Computed values

According to optB88-vdW//rev-vdW-DF2, the reaction Ru(CH2CHCH2)(CH2CCH2)(cod)* → Ru(CH2CHCH2)(cod)* + CH2CCH2* on Ru(0001) (cod: 1,5-cyclooctadiene) (remark: this method puts whole depositions too far uphill; a bond is so stretched that an adsorbate may be little more than its pieces) has a reaction energy (each species adsorbed separately) of -0.46 eV.
At the r2SCAN+rVV10//rev-vdW-DF2 level, the reaction SiF* → F* + Si* on Si-terminated Mo5Si3(110) (remark: not checked against measurements) shows a reaction energy (each species adsorbed separately) of 0.50 eV.
At the RPBE//r2SCAN+rVV10 level, the reaction Ge2H6(g) → Ge2H5* + H* (dissociative adsorption) at two bonded surface atoms (bare Si and bare Si) on otherwise H-terminated Si(110) (slab model with a 1.25 nm² lateral cell) (remark: not checked against measurements; other bonds change too; the product isn't quite the equation's) shows a reaction energy (from the separated reactants to the product) of -0.64 eV.
According to optB88-vdW//r2SCAN+rVV10, the reaction [C3H4F3S]* + MoCl5 → Cl* + [C3H4F3S]MoCl4 at a full inhibitor layer of CF3C2H4SH (bound by CF3C2H4SH + OH* → C3H4SF3* + H2O; 2.7 per nm²) on amorphous Al2O3 with 7.2 OH per nm² (1.11 nm² cell) (remark: not checked against measurements; one patch of a glass that a learned potential made; the slab has a lower form) has a reaction energy (from the separated reactants to the separated products) of -0.41 eV.
At the r2SCAN+rVV10//rev-vdW-DF2 level, the reaction cyclo[CH(SiCl)CHCHCHCH]* → cyclo[CH(Si)CHCHCHCH]* + Cl* on Si-terminated TiSi(210) (axes b < c < a) (remark: not checked against measurements) shows a reaction energy (each species adsorbed separately) of 0.21 eV.
According to r2SCAN+rVV10, the reaction RuCp2 → C10H9Ru* + H* (by C-H scission; RuCp2 = bis(cyclopentadienyl)ruthenium) on bare Cu(111) (0.88 nm² cell) (remark: not checked against measurements) has a reaction energy (from the separated reactants to the adsorbed products, with the surface annealed) of -0.73 eV.
According to optB88-vdW//rev-vdW-DF2, the reaction Co(tmeda)Cl* + AlH(CH3)2Cl* → Co(tmeda)(CH3)Cl* + AlH(CH3)Cl* on Al/Co-terminated CoAl(110) (tmeda: tetramethylethylenediamine) (remark: this method puts whole depositions too far uphill) has a reaction energy (each species adsorbed separately) of 0.17 eV.
According to r2SCAN+rVV10//rev-vdW-DF2, the reaction between adsorbed Al(CH3CH(CH2)CH3)2 and adsorbed TaI5 yielding Al(CH3CH(CH2)CH3)2I and TaI4 adsorbates on aluminum-terminated Al3Ta(110) (remark: this method puts whole depositions too far uphill) has a reaction energy (each species adsorbed separately) of -1.38 eV.
At the r2SCAN+rVV10 level, the reaction [C2H5O]* + HfCl4 → Cl* + [C2H5O]HfCl3 at a full inhibitor layer of ethanol (bound by EtOH + OH* → C2H5O* + H2O; 5.9 per nm²) on amorphous HfO2 with 6.7 OH per nm² (1.19 nm² cell) (remark: not checked against measurements; one patch of a glass that a learned potential made) shows a reaction energy (from the separated reactants to the separated products) of -0.29 eV.
According to rev-vdW-DF2//r2SCAN+rVV10, the ligand transfer F* + CCl4 → Cl* + CFCl3, which hands Cl to a top Zn atom (originally bonded to 4 F and 1 O) on fluorinated wurtzite ZnO(10-10), with 11.9 F per nm² (1.34 nm² cell) (remark: not checked against measurements; the product has a lower form; the surface is metastable, as it has a lower form) has a reaction energy (from the separated reactants to the separated products) of 0.21 eV and a desorption energy of the gaseous product of 0.47 eV.
According to RPBE//r2SCAN+rVV10, the reaction SiH2CH3* → SiH(CH3)* + H* (decomposition of an adsorbed fragment; the group's H moves to a surface Si atom that is three or more bonds from its site, and its Si atom bonds to a surface Ge atom that is two bonds from its site) at the two atoms of one dimer (Si-SiH2CH3 and Si-H) on otherwise clean Si0.5Ge0.5(001)-2×1, strained to the lattice of Si (−2.0%) (2.36 nm² cell) (remark: not checked against measurements; one random arrangement of the alloy) has a reaction energy (to the product, at the best site found) of -0.31 eV.
At the rev-vdW-DF2 level, N2H4* dissociation to NH2NH* + H* on CH2CHCH2/Mo(110) with 2.7 CH2CHCH2 species/nm² (slab area 1.12 × 10⁻¹⁴ cm² per cell) (remark: not checked against measurements) shows a reaction energy (each species adsorbed separately) of -1.46 eV.
According to RPBE//rev-vdW-DF2, Cl scission step SiCl2OC(CH3)(CHC(CH3)(O))* → SiClOC(CH3)(CHC(CH3)(O))* + Cl* on the Si termination of CoSi2(111) (remark: not checked against measurements) has a reaction energy (each species adsorbed separately) of 0.10 eV.
According to rev-vdW-DF2, the step TiH(CH3)Cl2* + H* → Ti(CH3)Cl2* + H2* on Al3Ti(110) with Al termination (remark: this method puts whole depositions too far uphill) has a reaction energy (each species adsorbed separately) of 0.66 eV.
At the rev-vdW-DF2 level, CH2NH2(a) → CH2NH(a) + H(a) on the Si-terminated (112) face of the tetragonal polymorph of WSi2 (remark: not checked against measurements) shows a reaction energy (each species adsorbed separately) of -0.30 eV.
At the r2SCAN+rVV10//rev-vdW-DF2 level, the surface reaction CH3C(CH2)N(ads) + O(ads) → CH3C(CH)N(ads) + OH(ads) on Co(0001) (remark: not checked against measurements) shows a reaction energy (each species adsorbed separately) of 0.27 eV.
At the PBE0-D3(BJ) on r2SCAN+rVV10 geometries level, the reaction Ge-O + H2O → Ge-OH + H-O of one molecule with one Ge-O bond in amorphous phase of GeO2 (single site chosen for a low-energy TS and product: bond length 1.77 Å, Ge under attack bound to 4 O, departing O bound to 2 Ge with a bond angle of 114°) (remark: the same calculation in r2SCAN+rVV10 missed its lab check on reaction energies; a learned potential made the glass) shows a reaction energy (from the free gas and the empty glass, negative if favourable) of -0.73 eV.
At the RPBE//rev-vdW-DF2 level, the reaction AlH* → Al* + H* on W(110) (remark: this method puts whole depositions too far uphill) shows a reaction energy (each species adsorbed separately) of -0.36 eV.
According to RPBE//rev-vdW-DF2, the reaction NiO(dmap)* → Ni(dmap)* + O* on Ni(111) (dmap: 1-dimethylamino-2-propoxide) (remark: this method puts whole depositions too far uphill) has a reaction energy (each species adsorbed separately) of 0.03 eV.
According to r2SCAN+rVV10//rev-vdW-DF2, CHC_ads → CH_ads + C_ads on RhSi(011) (MnP prototype, Si surface termination, Miller indices for b < a < c) (remark: not checked against measurements) has a reaction energy (each species adsorbed separately) of 1.59 eV.
At the r2SCAN+rVV10//rev-vdW-DF2 level, the reaction SiCl2F* → SiCl2* + F* on Si-terminated NbSi2(10-12) (remark: not checked against measurements) shows a reaction energy (each species adsorbed separately) of 0.08 eV.
At the r2SCAN+rVV10 level, the reaction [C2H5O]* + MoCl5 → Cl* + [C2H5O]MoCl4 at a full inhibitor layer of ethanol (bound by EtOH + OH* → C2H5O* + H2O; 4.1 per nm²), less one molecule per cell, on a-TiO2 slab with 4.1 surface OH per nm² (1.46 nm² of surface per supercell) (remark: not checked against measurements; one patch of a glass that a learned potential made) shows a reaction energy (from the separated reactants to the separated products) of -0.49 eV.
At the rev-vdW-DF2 level, the bimolecular surface reaction of IrCl3 and AlH2 adsorbates to AlH2Cl and IrCl2 adsorbates on the (111) face of iridium (remark: this method puts whole depositions too far uphill; a bond is so stretched that an adsorbate may be little more than its pieces) shows a reaction energy (each species adsorbed separately) of -1.34 eV.
According to RPBE//rev-vdW-DF2, the elementary step *SiH2F → *SiH2 + *F on the Si/Ti-terminated (131) facet of TiSi2 (C54 structure, a < b < c) (remark: not checked against measurements) has a reaction energy (each species adsorbed separately) of -0.58 eV.